Computed values

crystal & space group & system & functional & remark & result \\
\hline
monoclinic NaLiAu2Pb2Te4 & P2 & uniaxial strain ∥ [100]: -3%, transverse dimensions constant & DFT-r2SCAN & - & lowest optical phonon frequency at Γ (imaginary shown as negative) 23.92 cm-1 \\
tetragonal ordered Cd0.25Zn0.75O & P-4m2 & - & BLYP & - & lowest optical phonon frequency at Γ (imaginary shown as negative) 71.11 cm-1 \\
rhombohedral MgCd2ZnTe4 & R3m & - & MACE-MPA-0 (machine-learned potential) & - & lowest optical phonon frequency at Γ (imaginary shown as negative) 22.97 cm-1 \\
CsNaGe2H6 & Pm & - & DFT-PBEsol & doubtful: two programs disagree under PBEsol & lowest optical phonon frequency at Γ (imaginary shown as negative) 41.66 cm-1 \\
tetragonal B5N2P2As & I-4m2 & at 2.5 GPa & PET-OMat-S (machine-learned potential) & - & lowest optical phonon frequency at Γ (imaginary shown as negative) 167.0 cm-1 \\
tetragonal AgCd2GaTe4 & I-42m & - & DFT-HSE06 & - & lowest optical phonon frequency at Γ (imaginary shown as negative) 35.29 cm-1 \\
rhombohedral Ge3Si4 & R3m & - & DFT-PBEsol & - & lowest optical phonon frequency at Γ (imaginary shown as negative) 44.85 cm-1; isotropic average of the lattice thermal conductivity tensor at 300 K 39.14 W/(m·K); lattice thermal conductivity perpendicular to the c axis at 300 K 47.72 W/(m·K); c-axis component of the lattice thermal conductivity tensor at 300 K 21.98 W/(m·K); mean phonon thermal conductivity κ_ph at 300 K, excluding phonon-isotope scattering 44.44 W/(m·K) \\
rhombohedral Mg4SnSe2Te3 & R3m & +2% isotropic strain within the (0001) plane & DFT-PBEsol & - & lowest optical phonon frequency at Γ (imaginary shown as negative) 45.29 cm-1 \\
rhombohedral TeSeO6 & R-3 & - & r2SCAN+D3(BJ)-ATM & - & lowest optical phonon frequency at Γ (imaginary shown as negative) 234.5 cm-1; mean electronic dielectric constant ε_∞ 5.322; orientationally averaged refractive index in the long-wavelength limit 2.307 \\
ScPdAs & F-43m & - & DFT (LDA) & - & lowest optical phonon frequency at Γ (imaginary shown as negative) 189.5 cm-1 \\
orthorhombic As2ZrO5 & Cmc21 & - & SevenNet-0 (machine-learned potential) & - & lowest optical phonon frequency at Γ (imaginary shown as negative) 32.29 cm-1 \\
tetragonal Al2SiS & I-42d & - & PET-OMAD-S (machine-learned potential) & - & lowest optical phonon frequency at Γ (imaginary shown as negative) 113.4 cm-1; isotropic average of the lattice thermal conductivity tensor at 300 K 19.16 W/(m·K); lattice thermal conductivity perpendicular to the c axis at 300 K 19.85 W/(m·K); c-axis component of the lattice thermal conductivity tensor at 300 K 17.77 W/(m·K); mean phonon thermal conductivity κ_ph at 300 K, excluding phonon-isotope scattering 19.29 W/(m·K) \\
orthorhombic SnH3Cl & Cmc21 & at 4 GPa & rVV10 & - & lowest optical phonon frequency at Γ (imaginary shown as negative) 32.86 cm-1 \\
triclinic La2YScO6 & P1 & - & DFT-r2SCAN & - & lowest optical phonon frequency at Γ (imaginary shown as negative) 81.28 cm-1; mean electronic dielectric constant ε_∞ 4.041; orientationally averaged refractive index in the long-wavelength limit 2.010 \\
ZrCu2Si2 & I4/mmm & - & PET-OMat-S (machine-learned potential) & - & lowest optical phonon frequency at Γ (imaginary shown as negative) 146.2 cm-1 \\
LuGa2N3 & Imm2 & - & DFT-r2SCAN & - & lowest optical phonon frequency at Γ (imaginary shown as negative) 114.1 cm-1 \\